With r²SCAN, we obtain for Mg2NiCu4Zn [P4/mmm, #123] a quadrupole coupling size (Cu) of 11.5 MHz, a highest NQR line (Cu) of 5.78 MHz, a field gradient Vzz (Zn) of -1.06 ×10²¹ V/m², a field gradient's asymmetry (Zn) of 0.00, a quadrupole coupling size (Zn) of 3.13 MHz and a highest NQR line (Zn) of 0.940 MHz.